Calculated properties

We ran harmonic transition-state theory on RPBE//rev-vdW-DF2 on the surface reaction MoO2(CH3)I_ads → MoO2I_ads + CH3_ads over Mo(321) (remark: only an estimate, as no saddle converged) and found that its log10 of the forward rate constant in s⁻¹ (200 °C) is 7.7, its log10 of the forward rate constant in s⁻¹ (300 °C) is 8.8, its log10 of the forward rate constant in s⁻¹ (400 °C) is 9.5 and its log10 of the backward rate constant in s⁻¹ (300 °C, per site at unit coverages) is 5.2. When the reaction Ru(chd)(CO)3* + O* → Ru(cyclo[CH2CHCHCHCHCH])(CO)3* + OH* on Ru(10-15) (chd: 1,3-cyclohexadiene) is calculated with harmonic transition-state theory on rev-vdW-DF2 (remark: this method missed its lab check on barriers; the barrier may be far too high, as the path may not begin at the reactant's lowest pose), the log10 of the forward rate constant in s⁻¹ (200 °C, per site at unit coverages) is -0.1, the log10 of the forward rate constant in s⁻¹ (300 °C, per site at unit coverages) is 2.3, the log10 of the forward rate constant in s⁻¹ (400 °C, per site at unit coverages) is 4.0 and the log10 of the backward rate constant in s⁻¹ (300 °C, per site at unit coverages) is -7.1.